c-silicon, Ge_Si–C_i pair, charge -1, spin 1/2, about Cs symmetry, nucleus: Si with 1 C at 1.76 Å and 2 Si at 2.28 Å, with the most spin
functional: DD-PBE0 on HSE06 geometries
N↑ − N↓ in the atom's Voronoi cell: 0.345 electrons